Simulation summary

* BaCdAsF in P4/nmm: HSE06 calculated smallest direct gap 1.705 eV
* Ti2TaFe in #123, (110) face, 8.4 Å film: PBEsol work function 4.4 eV
* Ti2NiZn5 in #139, (100) face, 9.6 Å film: PBEsol surface energy 1.7 J/m²
* Ti7CuAl6 in #10, neutral titanium vacancy defect (VTi) (site 2 of 4), 28-atom cell: r²SCAN+rVV10 density of states within about 0.4 eV of the Fermi level 0.855 states/eV per atom
* Sn2PtS2Se4 in #156, arsenic substituting for sulfur (AsS) (next to 3 Pt), 1 in 8: SevenNet-0 (machine-learned potential) (remark: doubtful: it includes the strain energy of another functional's geometry) substitution energy 0.2 eV
* Ni2SnSb, (010)-oriented film, about 10 Å thick (on the ordered crystal's own axes), with Au for the outermost Sn: N12 density of states within about 0.2 eV of the Fermi level 0.625 states/eV per atom
* K2NaNbSe4 in #121, (100) face, 15.9 Å film: TASK (remark: doubtful: the cells may differ in a second way, such as a distortion that only some of them made, so their differences needn't come from the stated change) calculated smallest direct gap 2.499 eV
* HfAuAg in #129, (100) face, 5.1 Å film: HSE06 calculated band gap 0.0 eV